- Gd3BiO3 (space group C2/m): DFT-r2SCAN bulk modulus 98 GPa